Calculated properties

BaAs2Bi (C2/m, #12) | LMBJ | conduction-band effective mass 0.33 mₑ